r2SCAN+rVV10 predicts that NaSc2Mg2B6 (P-6m2) has a density of 2.71 g/cm³, an energy above competing phases of 36 meV/atom, a cohesive energy of 5.16 eV/atom and a states at Fermi level of 0.28 per eV per atom.

DFT (r2SCAN) gives orthorhombic ScCoGe (Pnma, orthorhombic) a density of 6.34 g/cm³, an energy above competing phases of -50 meV/atom, a cohesive energy of 4.90 eV/atom and a states at Fermi level of 0.29 per eV per atom.